A Ga atom (bonded to 4 O and 1 H; to 4 O without the defect; 1.76 Å from the defect) at interstitial H (charge -1; as H on metal; nearest metals Ga at 1.7 Å, Ga at 1.8 Å, In at 2.7 Å, Zn at 3.0 Å and Ga at 3.3 Å) in amorphous In-Ga-Zn-O (In:Ga:Zn = 2:1:2) was studied in r2SCAN meta-GGA (remark: such values missed their lab check; a learned potential made the glass; usually not the lowest form at this charge; the sign means little, as η is near 1), where its ⁷¹Ga quadrupole coupling C_Q (eQV_zz/h) equals -12.9 MHz and its η_Q equals 0.99. Within LAK on r2SCAN geometries, a Ga atom (with a share of the trapped electrons; neighbours O at 1.84, 1.87 and 1.99 Å; nearest metal Ga at 2.57 Å; 1.45 Å from the defect) at an O vacancy (charge 0; the missing O was bonded to 2 Ga and 1 Zn; nearest metals Ga at 1.4 Å, Ga at 1.6 Å, Zn at 2.2 Å, Ga at 3.3 Å and In at 3.3 Å) in amorphous InGaZnO4 with a low mass density of 5.24 g cm⁻³ (remark: such values missed their lab check; a learned potential made the glass) is found to have a ⁷¹Ga quadrupole coupling C_Q (eQV_zz/h) of 21.6 MHz and a η_Q of 0.43. A Ga atom (bonded to 4 O at 1.80 to 1.85 Å) in amorphous In-Ga oxide (In:Ga = 1:1) (defect-free, quenched sample 4) was studied in r2SCAN meta-GGA (remark: such values missed their lab check; a learned potential made the glass), where its ⁷¹Ga quadrupole coupling C_Q (eQV_zz/h) equals -12.7 MHz and its η_Q equals 0.48. A Ga atom (bonded to 5 O; 3.84 Å from the defect) at an O vacancy holding two H (charge 0; as two H on metals; the missing O was bonded to 3 Ga; nearest metals Ga at 1.6 Å, Ga at 2.2 Å, Ga at 3.1 Å, Zn at 3.2 Å and Ga at 3.3 Å) in amorphous ternary oxide containing gallium and zinc in a mole ratio of 2 to 1 was studied in LAK on r2SCAN geometries (remark: such values missed their lab check; a learned potential made the glass), where its ⁷¹Ga quadrupole coupling C_Q (eQV_zz/h) equals 17.4 MHz. Within r2SCAN with semicore states, a Ga atom (bonded to 4 O at 1.83 to 1.85 Å) in amorphous In-Ga-Zn-O (In:Ga:Zn = 1:2:1) (defect-free, quenched sample 1) (remark: such values missed their lab check; a learned potential made the glass) is found to have a ⁷¹Ga quadrupole coupling C_Q (eQV_zz/h) of 11.9 MHz. A Ga atom (bonded to 4 O; 3.63 Å from the defect) at an O vacancy holding two H (charge +2; as one H on metal and a hydroxyl; the missing O was bonded to 2 Ga and 2 Zn; nearest metals Ga at 1.8 Å, Zn at 2.2 Å, Ga at 2.3 Å, Zn at 2.5 Å and Ga at 3.2 Å) in amorphous ternary oxide containing gallium and zinc in a mole ratio of 5 to 1 was studied in r2SCAN meta-GGA (remark: such values missed their lab check; a learned potential made the glass), where its ⁷¹Ga quadrupole coupling C_Q (eQV_zz/h) equals 11.1 MHz and its η_Q equals 0.64. A Ga atom (with a share of the trapped electrons; neighbours O at 1.85, 1.90 and 1.95 Å; nearest metal In at 2.61 Å; 2.29 Å from the defect) at interstitial H (charge -1; as a hydroxyl; nearest metals Zn at 2.3 Å, Ga at 2.3 Å, Zn at 2.6 Å, Zn at 2.7 Å and In at 2.7 Å) in amorphous In-Ga-Zn-O (In:Ga:Zn = 4:2:3) was studied in HSE06 on r2SCAN geometries (remark: such values missed their lab check; a learned potential made the glass; metals trap two of the electrons, and in HSE06 such forms are almost never as stable as charge +1; the sign means little, as η is near 1), where its ⁷¹Ga quadrupole coupling C_Q (eQV_zz/h) equals -20.3 MHz and its η_Q equals 0.92. Within LAK on r2SCAN geometries, a Ga atom (bonded to 5 O at 1.87 to 2.06 Å) in Ga2O3 in the amorphous phase (defect-free, quenched sample 3) (remark: such values missed their lab check; a learned potential made the glass) is found to have a ⁷¹Ga quadrupole coupling C_Q (eQV_zz/h) of 10.7 MHz.